Simulation summary

Crystal	Symmetry	Functional	Remark	Result
TlCuRe2O8	P-3m1	DFT-HSE06	-	theoretical least direct gap 2.54 eV
SbPO4	I41	r²SCAN+D4	-	net magnetic moment 0.00 μB/atom
dimanganese phosphide (Mn2P)	Pnma	DFT-r2SCAN	the magnetic order is undecided	net magnetic moment 1.70 μB/atom
HgP2N4	I-4	DFT-r2SCAN	-	volume 11.9 Å³/atom